formula; symmetry; system; functional; remark; result
ZnCd3Te4; P-43m; neutral H interstitial, 32-atom cell, from the pure elements; PET-OMAD-S (machine-learned potential); -; formation energy 1.2 eV
ordered Ge1.5Si1.5N4; #166; sulfur at the nitrogen position (next to 2 Ge and 2 Si), substitution level 1/16; DFT (r2SCAN); doubtful; substitution energy 3.9 eV